Computed values

With HSE06, we obtain for C on Ga's site with added H near the interface of Si3N4 on the polar faces of GaN (depth 3.7 Å in the GaN, Ga-polar (0001) face against Si₃N₄, interface 1) (remark: one site in one model; a metastable level; the passivant doesn't stay bonded at the defect; this method missed its lab check) a thermodynamic charge transition level ε(+2/+1) referenced to the GaN valence band maximum of 2.20 eV and a thermodynamic charge transition level ε(+1/0) referenced to the GaN valence band maximum of 1.82 eV.

With HSE06, we obtain for S replacing a dangling-bond N atom whose three back-bonds go to Ga, near the SiO₂/GaN interface on the polar faces of GaN (depth 1.1 Å in the GaN, N-polar (0001̄) face against SiO₂, interface 2) (remark: one site in one model; a metastable level; the defect moves or rebonds away from this site; this method missed its lab check) a thermodynamic charge transition level ε(+2/+1) referenced to the GaN valence band maximum of 1.44 eV.

Calculations on near-interfacial nitrogen vacancy in the Al₂SiO₅/GaN(0001) system (1.5 Å deep in GaN from interface 1, the Ga-polar (0001) face of GaN in contact with Al₂SiO₅, 4-fold Ga coordinated) with HSE06 (remark: one site in one model; the defect moves or rebonds away from this site; includes a wider rearrangement of the stack; not converged with the cell's size; this method missed its lab check) yield a thermodynamic charge transition level ε(+3/+1) referenced to the GaN valence band maximum of 2.38 eV, an E_CBM(GaN) − ε(+3/+1) of 0.83 eV, a +3/+1 trap level above the valence band edge of amorphous Al₂SiO₅ of 3.17 eV and an EC − Et (+3/+1, a-Al₂SiO₅) of 2.55 eV.

With HISS, we obtain for V_Ga near the HfO₂/GaN(0001) interface (1.6 Å deep in GaN from interface 2, the N-polar (0001̄) face of GaN in contact with HfO₂, 4-fold N coordinated) (remark: one site in one model; a metastable level in HSE06; includes a wider rearrangement of the stack; not converged with the cell's size; the same calculation in HSE06 missed its lab check) a thermodynamic charge transition level ε(+3/+2) referenced to the GaN valence band maximum of 1.15 eV, a thermodynamic charge transition level ε(0/-3) referenced to the GaN valence band maximum of 2.90 eV, a thermodynamic charge transition level ε(-1/-2) referenced to the GaN valence band maximum of 3.98 eV and a thermodynamic charge transition level ε(-2/-3) referenced to the GaN valence band maximum of 1.95 eV.

Calculations on Ga vacancy near the interface of coherently strained Al₀.₅Ga₀.₅N on GaN(0001) (1.6 Å into Al₀.₅Ga₀.₅N off interface 1, where GaN presents its Ga face (0001) to Al₀.₅Ga₀.₅N, 4×N coordination) with HSE06 (remark: one site in one model; this method missed its lab check) yield a thermodynamic charge transition level ε(0/-1) referenced to the GaN valence band maximum of 1.36 eV, an E_CBM(GaN) − ε(0/-1) of 1.85 eV, a thermodynamic charge transition level ε(0/-1) referenced to the Al₀.₅Ga₀.₅N valence band maximum of 1.69 eV, an E_CBM(Al₀.₅Ga₀.₅N) − ε(0/-1) of 2.46 eV, a thermodynamic charge transition level ε(-1/-2) referenced to the GaN valence band maximum of 1.74 eV and an E_CBM(GaN) − ε(-1/-2) of 1.47 eV.

With TASK, we obtain for an O vacancy with 2 N in place of 2 O beside it near the interface of Al2O3 on GaN(0001) (0.8 Å into amorphous Al₂O₃ from interface 1 (Ga face, (0001), of GaN)) (remark: one site in one model; one charge is only metastable; the glass itself may hold the carrier; the defect moves or rebonds away from this site; includes a wider rearrangement of the stack; the same calculation in HSE06 missed its lab check) a thermodynamic charge transition level ε(+1/0) referenced to the GaN valence band maximum of -0.13 eV.

Calculations on an Al vacancy near the pseudomorphic Al₀.₂₅Ga₀.₇₅N/GaN(0001) interface (GaN (0001̄) N-face against Al₀.₂₅Ga₀.₇₅N, interface 2, 6.1 Å into Al₀.₂₅Ga₀.₇₅N, site bonded to 4 N) with HSE06 (remark: one site in one model; this method missed its lab check) yield a thermodynamic charge transition level ε(0/-1) referenced to the GaN valence band maximum of 1.35 eV, an E_CBM(GaN) − ε(0/-1) of 1.86 eV, a thermodynamic charge transition level ε(0/-1) referenced to the Al₀.₂₅Ga₀.₇₅N valence band maximum of 1.62 eV, an E_CBM(Al₀.₂₅Ga₀.₇₅N) − ε(0/-1) of 2.09 eV, a thermodynamic charge transition level ε(-1/-2) referenced to the GaN valence band maximum of 1.75 eV and an E_CBM(GaN) − ε(-1/-2) of 1.46 eV.